Calculated properties

Formula, System, Method, Remark, Result
amorphous InGaZnO4, "O atom (bonded to 1 In, 1 Ga and 2 Zn; to 1 In, 1 Ga and 1 Zn without the defect; 3.78 Å from the defect) at an O vacancy (charge +2; the missing O was bonded to 1 Ga and 2 Zn; nearest metals Zn at 1.9 Å, Ga at 2.1 Å, Zn at 2.6 Å, Zn at 2.8 Å and Zn at 3.3 Å)", HSE06 on r²SCAN geometries, such values missed their lab check; a learned potential made the glass, ¹⁷O quadrupolar coupling constant C_Q 3.99 MHz
amorphous In-Ga-Zn oxide (In:Ga:Zn = 1:3:2), "O atom (bonded to 2 Ga and 1 Zn; 3.79 Å from the defect) at interstitial H (charge -1; as a hydroxyl; nearest metals Zn at 2.4 Å, Zn at 2.5 Å, Zn at 2.8 Å, In at 2.9 Å and Ga at 2.9 Å)", r²SCAN, "such values missed their lab check; a learned potential made the glass; metals trap two of the electrons, and in HSE06 such forms are almost never as stable as charge +1", ¹⁷O quadrupolar coupling constant C_Q 4.51 MHz; EFG asymmetry parameter η 0.44
"In-Ga-Zn oxide (amorphous, 1:2:1 metal atomic ratio)", "O atom (bonded to 2 In, 1 Ga and 1 Zn; 2.82 Å from the defect) at an O vacancy holding one H (charge +1; as H on metal; the missing O was bonded to 1 In, 2 Ga and 1 Zn; nearest metals Ga at 1.8 Å, In at 2.0 Å, Ga at 2.5 Å, Zn at 2.6 Å and Ga at 3.7 Å)", HSE06 on r²SCAN geometries, "such values missed their lab check; a learned potential made the glass; the sign means little, as η is near 1", ¹⁷O quadrupolar coupling constant C_Q 3.73 MHz
"In-Ga-Zn oxide (amorphous, 2:1:1 metal atomic ratio)", "O atom (bonded to 2 In and 1 Ga; 3.86 Å from the defect) at interstitial H (charge +1; as a hydroxyl; nearest metals Ga at 2.3 Å, Zn at 2.5 Å, In at 2.7 Å, Ga at 2.7 Å and Zn at 2.8 Å)", r²SCAN, such values missed their lab check; a learned potential made the glass, ¹⁷O quadrupolar coupling constant C_Q 6.33 MHz; EFG asymmetry parameter η 0.48